DFT results

| Compound | Symmetry | System | Theory | ΔE vs. the undeformed cell [meV atom⁻¹] | Mean in-plane stress (negative in compression) [GPa] |
|---|---|---|---|---|---|
| monoclinic C8H7SbTe2 | P21 | (001) plane strained biaxially by -1.5%, remaining dimensions unchanged | r2SCAN+D3(BJ) | 1.070 | -0.826 |